Simulation summary

When Ba1 I3 K1 (space group #148) is calculated with DFT (r2SCAN), the hole mass (harmonic mean over directions) is 1.287 m_e and the energy relative to the P4/mbm structure is -72.97 meV/atom.

We ran DFT (r2SCAN) on In2GaYN4 (space group Pm) (at 1.5 GPa) and found that its hole mass (harmonic mean over directions) is 1.884 m_e.

We ran DFT (LDA) on Li2 Nb1 O6 Ta1 (space group #148) and found that its hole mass (harmonic mean over directions) is 1.711 m_e.

We ran DFT (r2SCAN) on GaSc5N6 (space group Amm2) (-1.5% biaxial strain in the (001) plane) and found that its hole mass (harmonic mean over directions) is 0.391 m_e, its energy relative to the unstrained cell is 5.085 meV/atom and its mean in-plane stress, positive in tension is -4.004 GPa.

When Ge1 Si1 (space group #160) (+1% (11-20) biaxial strain) is calculated with DFT (r2SCAN), the hole mass (harmonic mean over directions) is 0.141 m_e.

We ran DFT (PBEsol) on HfZrO4 (HZO) (space group #59) (-1.6% strain applied along the [100] axis) (remark: doubtful) and found that its hole mass (harmonic mean over directions) is 1.152 m_e.

We ran DFT (LDA) on Al4 As3 P1 (space group #38) and found that its hole mass (harmonic mean over directions) is 0.260 m_e, its shear modulus (Hill average) is 44.37 GPa, its Young's modulus (Hill average) is 111.8 GPa, its Poisson's ratio (Hill average) is 0.260 and its Vickers hardness (empirical estimate) is 6.700 GPa.

We ran PBE+U on O5 W1 Zr1 (space group #26) (remark: doubtful) and found that its hole mass (harmonic mean over directions) is 3.759 m_e.

When Al1 Ga1 O6 Sc2 (space group #146) is calculated with DFT (PBE) (remark: doubtful), the hole mass (harmonic mean over directions) is 2.043 m_e.

When Mg1 O6 Sn5 (space group #99) (+1.6% (001) biaxial strain) is calculated with PBE+D3(BJ), the hole mass (harmonic mean over directions) is 1.540 m_e, the energy relative to the unstrained cell is 4.257 meV/atom and the mean in-plane stress, positive in tension is 2.532 GPa.

We ran DFT (LDA) on Pt2 S6 Sn1 (space group #162) (-2% (0001) biaxial strain) (remark: doubtful) and found that its hole mass (harmonic mean over directions) is 0.878 m_e.

When Ge2 Sb1 Sc1 Te5 (space group #156) is calculated with rev-vdW-DF2, the hole mass (harmonic mean over directions) is 0.108 m_e.

When Mg2 S5 Zn3 (space group #160) (+1.5% (0001) biaxial strain) is calculated with DFT (PBE), the hole mass (harmonic mean over directions) is 0.546 m_e.

We ran DFT (PBE) on an atomically thin sheet of S1 Se3 W2 and found that its hole mass (harmonic mean over directions) is 0.436 m_e.

When O5 Ti1 W1 (space group #6) (-2% (001) biaxial strain) is calculated with DFT (PBEsol), the hole mass (harmonic mean over directions) is 1.820 m_e and the mean in-plane stress, positive in tension is -8.543 GPa.

We ran DFT (PBEsol) on Mg1 Se2 Sr1 (space group #123) and found that its hole mass (harmonic mean over directions) is 0.307 m_e.